Within GGA-PBEsol, scandium replacing tantalum in Heusler TaCo2Al (on 1 of 8 sublattice sites) is found to have a substitutional energy of -0.56 eV. Within TM, mercury replacing zinc (8-fold site) in Ag4 In1 Sr2 Zn3 (space group C222, orthorhombic) (on 1 of 9 sublattice sites) (remark: doubtful: it includes the strain energy of another functional's geometry) is found to have a substitutional energy of -0.38 eV.